DFT results

| compound | symmetry | method | volume per atom [Å3/atom] |
|---|---|---|---|
| PdSeS | Pca21 | PBE | 23.2 |